We ran r2SCAN+SOC on the (100) surface plane of Ni₄GeSi (Pmn2₁, orthorhombic) (film thickness 5.6 Å) (remark: doubtful: it includes the strain energy of another functional's geometry) and found that its surface energy is 1.95 J/m². We ran PET-OMAD-S (machine-learned potential) on the (010) surface of CuSn4 (Ccce) (12.1 Å film) and found that its surface energy is 0.35 J/m². We ran SevenNet-l3i5 (machine-learned potential) on the (100) surface plane of rutile germanium dioxide (P4₂/mnm, tetragonal) (film thickness 11.1 Å) and found that its surface energy is 0.79 J/m². We ran DFT (PBE) on the (10-10) surface plane of FePt (R-3m, rhombohedral) (film thickness 3.9 Å) and found that its surface energy is 1.80 J/m².